Computed values

formula, case, method, remark, result
freestanding (111)-oriented film of R3-phase HfO2 (5 cation layers thick), "planes indexed in a 5.1 Å × 5.1 Å × 5.1 Å cell, no surface passivation, +/− faces refer to the polarization as cleaved", one-shot HSE06 on r²SCAN+rVV10 orbitals and geometries, "not checked against measurements; the film left that phase as it relaxed, and what it became depends on the search; the k-mesh can miss a band edge", ionisation energy EI on the P+ side 5.77 eV; VBM depth below the vacuum level of the negative polar face 8.03 eV; electron affinity E_vac − EC on the side with positive bound polarization charge 1.71 eV; electron affinity (EA) on the face with negative polarisation charge 3.97 eV; computed bandgap energy (counting any surface states) 4.06 eV
a free-standing (-101) film of 8 cation layers cut from monoclinic (P21/c) ZrO2, with 3 × (O replaced by NH) on each face per 35 Å² cell, one-shot HSE06 on r²SCAN+rVV10 orbitals and geometries, not checked against measurements; sensitive to the arrangement of H; the k-mesh can miss a band edge, ionisation energy (mean of both faces) 5.45 eV; electron affinity E_vac − EC (avg. of both sides) 0.71 eV; computed bandgap energy (counting any surface states) 4.74 eV